[DFT-r2SCAN] SrTiIrGa [F4̄3m, no. 216]: C44 = 0.87 GPa, ν_H = 0.465, v_L (polycrystal) = 3.724 km s⁻¹, S-wave velocity of the polycrystalline material = 0.959 km s⁻¹, Debye temperature Θ_D from the average sound velocity = 124.2 K
[GFN1-xTB (tight binding)] ordered Si₀.₈₇₅Ge₀.₁₂₅ [I4̄2m, no. 121]: mean atomic volume = 22.3 Å^3/atom
[DFT-r2SCAN] Pb₄ZnSe₂Te₃ [R3m, no. 160], on the lattice of Pb4CdSe2Te3: calculated E_gap = 0.85 eV
[MEAM (force field)] L10 FePt, +2% uniaxial strain along [100]: E(ε) − E(0) = 2.639 meV per atom, σ_uniaxial (tensile > 0) = 3.135 GPa
[BEEF-vdW] La₂YF₃At₆ [Cm, no. 8]: electron effective mass m* = 4.08 m_0
[DFT-PBEsol] Mg₃BeSe₄ [P4̄3m, no. 215]: v_L (polycrystal) = 4.805 km s⁻¹, S-wave velocity of the polycrystalline material = 2.390 km s⁻¹, Debye temperature Θ_D from the average sound velocity = 278.5 K
[PET-OMat-S (machine-learned potential)] MgCd₂Sc₆In₃ [C2/m, no. 12] (remark: doubtful: the cell and its end members may not have kept one structure): ΔH_mix relative to MgSc₂In (P4/mmm) and CdSc₂In (P4/mmm) = 0.548 meV per atom
[DFT-HSE06] ordered Mg₀.₅Zn₀.₅La [P4/mmm, no. 123]: calculated E_gap = 0.00 eV
[PET-MAD-S 1.6 (machine-learned potential)] D019 Mg₃Y: mean atomic volume = 25.2 Å^3/atom
[PET-MAD-S 1.6 (machine-learned potential)] SnSi₆C [P3m1, no. 156], at 10 GPa: wavenumber of the lowest-lying optical phonon at the Brillouin zone centre (negative if imaginary) = 53.56 cm-1
[vdW-DF3-opt2] PtGaGe [F4̄3m, no. 216] (remark: without LO-TO splitting): ω_max(Γ) = 159 cm-1
[r2SCAN+rVV10] LaSn2 [I41/amd]: electronic DOS in a window of about ±0.2 eV centered on the Fermi energy = 0.455 states/eV per atom
[r2SCAN-L] Ta4Nb3 [P6/mmm], -2.4% biaxial strain in the (0001) plane: electronic DOS in a window of about ±0.2 eV centered on the Fermi energy = 0.851 states/eV per atom, E(ε) − E(0) = 21.95 meV per atom, direction-averaged in-plane stress σ_ip (positive for tension) = -8.541 GPa
[MACE-MPA-0 (machine-learned potential)] NaGeH [P2₁/m, no. 11]: mean atomic volume = 17.9 Å^3/atom
[DFT-PBEsol] MgCu2Sn [Fm-3m]: wavenumber of the lowest-lying optical phonon at the Brillouin zone centre (negative if imaginary) = 99.07 cm-1
[DFT-PBEsol] In2S3 [Imm2], +2% uniaxial strain along [100]: wavenumber of the lowest-lying optical phonon at the Brillouin zone centre (negative if imaginary) = 39.87 cm-1